DFT results

transition-state theory with Eckart tunneling on CCSD(T)//ωB97X-D3(BJ) predicts that the gas-phase formation of In(CH3O)(CH3)2 and CH4 from In(CH3)3 and CH3OH by protonolysis (remark: the same calculation in ωB97M-V missed its lab check on rates; its basis overbinds saddles with such heavy atoms, so the barrier is probably too low) has a log10 of the rate constant in cm³ molecule⁻¹ s⁻¹ (100 °C, high-pressure limit) of -18.3, a log10 of the rate constant in cm³ molecule⁻¹ s⁻¹ (200 °C, high-pressure limit) of -17.6, a log10 of the rate constant in cm³ molecule⁻¹ s⁻¹ (300 °C, high-pressure limit) of -17.0 and a log10 of the rate constant in cm³ molecule⁻¹ s⁻¹ (400 °C, high-pressure limit) of -16.6.